Simulation summary

formula; space group; theory; remark; result
CuAl2-type Zr2Ni; -; r2SCAN meta-GGA; -; "vibrational free energy (50 K) 26 meV/atom; vibrational free energy (100 K) 22 meV/atom; vibrational free energy (200 K) 1 meV/atom; vibrational free energy (298 K) -31 meV/atom; vibrational free energy (600 K) -174 meV/atom; vibrational free energy (1000 K) -422 meV/atom"
triclinic gadolinium yttrium oxide Gd3Y13O24; P1, No. 1; r²SCAN and HSE06; signs depend on the cell's orientation; "piezoelectric strain coefficient (d31) 0.0 pC/N; piezoelectric strain coefficient (d32) 0.0 pC/N; piezoelectric strain coefficient (d33) -0.1 pC/N; piezoelectric strain coefficient (d34) 0.1 pC/N; piezoelectric strain coefficient (d35) 0.1 pC/N; piezoelectric strain coefficient (d36) 0.0 pC/N"